DFT results

According to DFT-PBEsol, neutral vanadium on the Ti site (site 2 of 3) in Ge2Si2Ti3V (space group Pmmm) (32-atom simulation cell) has a D(E) averaged from about 0.4 eV below to about 0.4 eV above EF of 0.681 states/eV per atom.
According to DFT-HSE06, a (11-20) slab of ordered BaCd0.5Zn0.5OS (space group P3m1) (8.2 Å slab) has a calculated band gap of 3.38 eV.
According to DFT-HSE06, a (110) slab of Ag2W5 (space group C2/m) (13.1 Å slab) (remark: doubtful: it includes the strain energy of another functional's geometry) has a γ_surf of 2.92 J/m^2.
At the DFT-HSE06 level, RhTa6Zr2 (space group Immm) shows an atomic volume of 18.3 Å³/atom.
At the DFT-PBEsol level, K substituting for Rb in Rb2PdI6 (space group Fm-3m) (1 in 8) shows an energy of substitution of 0.17 eV.
According to HISS, BaRh2In (space group R-3m) has a D(E) averaged from about 0.2 eV below to about 0.2 eV above EF of 0.582 states/eV per atom and a mean Fermi speed of 4.827 10⁵ m/s.
At the DFT-r2SCAN level, FePtPdNi5 (space group P4/mmm) shows a unit-cell edge length a of 3.700 angstrom and a unit-cell parameter c of 6.989 angstrom.
According to SG4, Zr substituting for Sc (next to 6 Ga, 2 Mn and 6 Sc) in Sc6MnGa5 (space group Immm) (1 in 12) has a D(E) averaged from about 0.4 eV below to about 0.4 eV above EF of 0.416 states/eV per atom.
According to DFT-r2SCAN, Cu2Ru10Ir15Co9 (space group P3) (far pair) has a minimum Cu–Cu separation of 4.840 angstrom.
At the DFT-PBEsol level, YNbN2 (space group Pnma) shows a Debye characteristic temperature from elastic data of 635.3 K.
According to HSEsol, K(Th) in C15 Mg2Th (1 of 8 replaced) has a D(E) averaged from about 0.4 eV below to about 0.4 eV above EF of 0.778 states/eV per atom.
At the MACE-MPA-0 (machine-learned potential) level, Co3CuS4Y8 (space group Cm) shows a speed of sound (shear waves, polycrystal) of 2.895 km/s and a Debye characteristic temperature from elastic data of 345.7 K.
At the r2SCAN+D3(BJ) level, a sheet of Hf5Se6Te4 (space group Cm) (2 layers) shows a ⟨dNN⟩ of 2.718 angstrom, a distance between the outermost atomic planes of 10.41 angstrom and an average interlayer spacing of 6.593 angstrom.
According to SOGGA11, Si(Mo) (q = 0) (15-fold site) in Mo9NiSi6 (space group C2) (32-atom simulation cell) has a D(E) averaged from about 0.4 eV below to about 0.4 eV above EF of 0.628 states/eV per atom.
At the DFT-PBEsol level, Pt(Ge) (site 2 of 2) in GeS2 (space group Fdd2) (1 of 12 replaced) shows an energy of substitution of 2.14 eV.
At the DFT-PBEsol level, a slab cut parallel to the (100) plane of CGa2Ta4 (thickness: approx. 7 Å, indexing: ordered cell, substitution: Zr for outermost Ta) shows a D(E) averaged from about 0.2 eV below to about 0.2 eV above EF of 0.730 states/eV per atom.
According to HSE12s, Ta(Ru) (q = 0) in RuTa3 (space group Fm-3m) (32-atom simulation cell) has a D(E) averaged from about 0.4 eV below to about 0.4 eV above EF of 0.590 states/eV per atom.
At the r2SCAN+SOC level, a (001) slab of CuGeZr (space group Pnma) (14.6 Å slab) (remark: doubtful: it includes the strain energy of another functional's geometry) shows a γ_surf of 2.15 J/m^2.
According to PET-OMat-S (machine-learned potential), CrFe3Co4 (space group Fmm2) has a compression modulus of 120 GPa.
At the DFT-PBEsol level, Ca2LuO8Y3 (space group Cm) shows a formation energy referenced to the Cmcm phases of CaLu2O4 and CaY2O4 of 0.896 meV per atom.
At the r2SCAN+rVV10 level, Vac(Ni) (q = 0) in FeNiO6Sr2 (space group Fm-3m) (40-atom supercell, referenced to the pure elements) (remark: doubtful: it includes the strain energy of another functional's geometry) shows a formation energy E_f of 5.75 eV.
According to DFT-r2SCAN, Vac(C) (q = 0) (next to 6 Ti) in C2HfNTi2 (space group P3m1) (54-atom simulation cell) has an average nearest-neighbor outward relaxation at the defect site of 0.138 angstrom and a max. displacement of host atoms of 0.159 angstrom.
At the PET-OMAD-S (machine-learned potential) level, a neutral Rh interstitial in RhIn5 (space group I4/mcm) (24-atom cell, In-rich) shows a formation energy E_f of 0.79 eV.
According to DFT-r2SCAN, Ti substituting for Ta in Ta2Ir2Au (space group P4/mbm) (25% Ti) has a D(E) averaged from about 0.4 eV below to about 0.4 eV above EF of 0.544 states/eV per atom.